With DD-PBE0 on HSE06 geometries, we obtain for a Cr-for-In substitution in bixbyite diindium trioxide (charge +1, spin 1, on the In site with 6 O at a mean 2.19 Å, about C2 symmetry, nucleus: In with 6 O at 2.11 to 2.26 Å, 3.83 Å from the atom with the most spin, mean of 2 alike) an e²Qq/h of ¹¹⁵In of -155 MHz and a N↑ − N↓ in the atom's Voronoi cell of 0.000 electrons. Calculations on the Σ85 (760)[001] symmetric tilt grain boundary in fcc Cu with RPBE (remark: not checked against measurements; a lower structure may exist; may depend on the cell's size) yield a W_sep (work of separation) of 2.38 J/m2.